Crystal, Space group, Case, Theory, Result
As7Cu9Mn3Pr2, P-6, "(10-10) face, slab: large", RPBE, DFT-RPBE adsorption energy E_ads of H -0.51 eV; DFT-RPBE adsorption energy E_ads of S -1.96 eV; RPBE adsorption energy of H relative to that of S 1.45 eV
Bi4CdGa4S, R3m, -, r2SCAN+rVV10, shear modulus μ 23 GPa; elastic modulus (E) 60 GPa